DFT results

Formula; Symmetry; System; Functional; Remark; Result; observed
ZrHf3O8; P-4m2, tetragonal; (110) in-plane biaxial strain of -0.8%; DFT (LDA); doubtful; directional harmonic mean hole mass ⟨1/mh*⟩⁻¹ 1.110 m0; -
InAu2; P6_3/mmc, hexagonal; -; DFT (r2SCAN); -; "ρ 14.72 g/cm^3; ⟨dNN⟩ 2.806 Å; lattice constant a 4.801 Å; unit cell dimension c 5.751 Å; avg. 1NN shell distance (Au site) 3.041 Å"; -
AlSc4N5; R-3m, rhombohedral; -; DFT (r2SCAN); -; calculated band gap 0.51 eV; -
SrAs2O6; P-31m; at 4 GPa; GW (G0W0@PBE); -; calculated minimum vertical band gap 6.772 eV; -
Mo2NbW; Imm2, orthorhombic; -; DFT-PBEsol; -; "D(E) averaged from about 0.2 eV below to about 0.2 eV above EF 0.464 states/eV per atom; Fermi velocity averaged over the Fermi surface 7.586 10⁵ m/s; isotropically averaged Drude plasma energy 7.493 eV; directionally averaged resistivity–mean free path product 7.911 10⁻¹⁶ Ω m²"; -
Tl2BrCl; P4/mmm, tetragonal; -; optB88-vdW; -; E_f -1.13 eV/atom; -
NbTaLi2O6; R3, rhombohedral; -; HSE06@PBE; -; calculated band gap 5.98 eV; -
Pb3Ge5S3Se5; -; isolated sheet; DFT-PBE; -; "⟨dNN⟩ 2.580 Å; vertical height h between the lowest and highest atoms 8.759 Å; lattice constant a 3.997 Å; b lattice parameter 9.036 Å; mean distance d_avg of the 3 nearest atoms from the Pb site 2.839 Å"; -
monoclinic WP2; -; -1.5% (001) biaxial strain, out-of-plane dimension fixed; PET-OMat-S (machine-learned potential); -; "E_strained − E_unstrained 7.959 meV atom⁻¹; average in-plane stress (tensile positive) -5.936 GPa"; -
α-Bi; -; -; DFT (r2SCAN); -; "D(E) averaged from about 0.4 eV below to about 0.4 eV above EF 0.135 states/eV per atom; E − E(Pm-3m) -74.49 meV atom⁻¹"; -
Ga2Te2ClI; -; isolated sheet, in-plane strain: +3%, biaxial; PET-MAD-S 1.6 (machine-learned potential); -; "E_strained − E_unstrained 9.983 meV atom⁻¹; mean normal membrane stress (tension positive) 1.182 N/m"; -
GaAl2InPAs3; Pm, monoclinic; (001) in-plane biaxial strain of +1.5%; GW (G0W0@PBE); -; calculated minimum vertical band gap 1.711 eV; -
TiZrHfN3; P3m1, trigonal; (0001) in-plane biaxial strain of +0.75%; DFT-PBE; -; D(E) averaged from about 0.2 eV below to about 0.2 eV above EF 0.348 states/eV per atom; -
Zr2HfSiO8; I-4, tetragonal; -; MACE-MPA-0 (machine-learned potential); without LO-TO splitting; highest phonon wavenumber at q = 0 (without LO–TO splitting) 773 1/cm; -
NbTi4N5; R-3m, rhombohedral; in the Hf4NbN5 lattice; rev-vdW-DF2; -; D(E) averaged from about 0.2 eV below to about 0.2 eV above EF 0.518 states/eV per atom; -
GeSb2S4; R-3m, rhombohedral; (0001) in-plane biaxial strain of +0.5%; rVV10; -; "D(E) averaged from about 0.2 eV below to about 0.2 eV above EF 0.442 states/eV per atom; E_strained − E_unstrained 0.389 meV atom⁻¹; average in-plane stress (tensile positive) 0.538 GPa"; -
S; P3_221, trigonal; -; GW (G0W0@PBE); -; calculated band gap 2.93 eV; S (Fddd): band gap 2.6 eV (300 K)
GeSe; -; sheet, +3% biaxial strain in its plane; WC; -; directional harmonic mean hole mass ⟨1/mh*⟩⁻¹ 0.390 m0; -
Al3CuNiCo; Pm, monoclinic; -; MACE-MPA-0 (machine-learned potential); -; "G_VRH 69.91 GPa; VRH-averaged elastic modulus E 183.3 GPa; ν_VRH 0.311; vL (polycrystal) 6.540 km/s; shear sound speed (polycrystalline) 3.425 km/s; Debye temperature from elastic constants 495.9 K"; -
Ta2WTiSi4; Pmm2; -; DFT-PBEsol; -; D(E) averaged from about 0.2 eV below to about 0.2 eV above EF 0.426 states/eV per atom; -
Y2CoZn4Pb4; Pmm2; -; DFT-PBE; -; E_f -0.14 eV/atom; -
monoclinic ZrO2; P2_1/c, monoclinic; +1% axial strain in the [001] direction; DFT-PBEsol; -; "E_strained − E_unstrained 0.533 meV atom⁻¹; σ_uniaxial (tensile > 0) 1.822 GPa"; -
rock-salt CdS; Fm-3m, cubic; -; PET-OMAD-S (machine-learned potential); -; "G_VRH 35.86 GPa; VRH-averaged elastic modulus E 93.14 GPa; elastic constant C11 133.9 GPa; elastic constant C12 48.62 GPa; elastic constant C44 31.93 GPa; ν_VRH 0.299"; "CdS (P63mc): Young's modulus 45 GPa, Poisson's ratio 0.38; CdS (hexagonal, P63mc): shear modulus 15 GPa (polycrystal, 293 K)"
SnSi4C3Ge2; R3m, rhombohedral; at 8 GPa; WC; -; V/N 14.6 Å³ per atom; -
AlIn2P2As; P3m1, trigonal; -; DFT (LDA); doubtful; "mean electronic dielectric constant ε∞ 12.78; n∞ (orientational average) 3.575"; -
MnRuY2O6; Fm-3m, cubic; -; PBE+U; doubtful; D(E) averaged from about 0.2 eV below to about 0.2 eV above EF 0.386 states/eV per atom; -
zinc-blende AlP; F-43m; -3% biaxial strain in the (110) plane, other dimensions held; GFN1-xTB (tight binding); without LO-TO splitting; highest phonon wavenumber at q = 0 (without LO–TO splitting) 418 1/cm; unstrained AlP (zincblende, F-43m): zone-centre TO phonon 439.4 cm⁻¹ (single crystal)
InCe3O; Pm-3m, cubic; -; MACE-MPA-0 (machine-learned potential); -; lowest zone-center optical phonon frequency (negative if imaginary) 77.13 1/cm; -
argutite (GeO2); -; at 5 GPa; DFT-PBE; -; lowest zone-center optical phonon frequency (negative if imaginary) 142.0 1/cm; -
LaPbBaPO6; F-43m, cubic; +3% (001) biaxial strain, out-of-plane dimension fixed; DFT-PBEsol; doubtful; E_strained − E_unstrained 24.36 meV atom⁻¹; -
InAgPdCo; F-43m, cubic; at 4 GPa; DFT-PBEsol; -; lowest zone-center optical phonon frequency (negative if imaginary) 126.6 1/cm; -
V2NbMoO8; Pm; -; DFT-PBEsol; -; total magnetic moment per atom 0.29 μ_B/atom; -